Simulation summary

Within r2SCAN+rVV10, the band of the torsion of OH bonded to Si (one mode per cell) at the reacting site before the step O-HfBr3* + H → O-HfBr2* + HBr (earlier: HfBr4 binds at O-H and loses Br as HBr) on (101)-oriented alpha-cristobalite SiO<sub>2</sub> with 4.9 Q3 Si-OH surface sites per nm² (A<sub>cell</sub> = 1.6 nm²) (remark: not checked against measurements) is found to have an infrared intensity per cell for polarization perpendicular to the surface of 0.8 km/mol.